First-principles data

Within optB86b-vdW, Pb2SnSeTe2 (space group P3m1) is found to have a conduction-band effective mass of 0.12 m_e.
K4Ba4Hg4Bi3Sb (space group P-43m) was studied in DFT-PBEsol, where its conduction-band effective mass equals 0.17 m_e.